Calculated properties

substitutional F on the O site in amorphous In-Ga-O (In:Ga = 1:5), on a threefold-coordinated O site with Ga (1.87, 1.89 Å) and In (2.13 Å) neighbors in the pristine host; hybrid DFT (HSE06) (remark: a learned potential made the glass; not checked against measurements; one site in one model); reaction energy ΔE for V_O (charge 0) + ½F₂ → filled site (charge +1) with E_F at the conduction band minimum (negative if favourable) -4.35 eV